First-principles data

SevenNet-0 (machine-learned potential) gives LaNiO3 [R-3c] (+3% biaxial strain in the (0001) plane) an energy relative to the unstrained cell of 13.31 meV/atom and a mean in-plane stress, positive in tension of 6.200 GPa. MEAM (force field) gives hexagonal Mn₅Co [P6̄2m, hexagonal] (+1.5% shear strain between [0001] and [11-20]) an energy relative to the unstrained cell of 0.269 meV/atom and a shear stress of 0.481 GPa. PET-MAD-S 1.6 (machine-learned potential) gives orthorhombic Ni₃AgCuGa₃ [Pmm2, orthorhombic] (+1.5% biaxial strain in the (100) plane, other dimensions held) an energy relative to the unstrained cell of 4.992 meV/atom and a mean in-plane stress, positive in tension of 3.940 GPa. PBEsol predicts that chalcopyrite AgInSe₂ [I4̄2d, tetragonal] (+0.5% biaxial strain in the (110) plane) has an energy relative to the unstrained cell of 0.306 meV/atom and a mean in-plane stress, positive in tension of 0.376 GPa. PBEsol predicts that Ba5SnS6 [C2/m] (+3% biaxial strain in the (100) plane) has an energy relative to the unstrained cell of 11.03 meV/atom and a mean in-plane stress, positive in tension of 1.937 GPa. SevenNet-l3i5 (machine-learned potential) gives Li9BiSb2 [Immm] (+1.5% biaxial strain in the (001) plane) an energy relative to the unstrained cell of 1.822 meV/atom and a mean in-plane stress, positive in tension of 1.046 GPa. PBEsol predicts that triclinic ordered MgAs₀.₅P₃.₅ [P1, triclinic] (-2% uniaxial strain along [001]) has an energy relative to the unstrained cell of 2.661 meV/atom and a uniaxial stress, positive in tension of -2.119 GPa. BLYP predicts that elpasolite Cs2NaYBr6 [Fm-3m] (+1.6% biaxial strain in the (001) plane, other dimensions held) has an energy relative to the unstrained cell of 2.432 meV/atom and a mean in-plane stress, positive in tension of 0.590 GPa.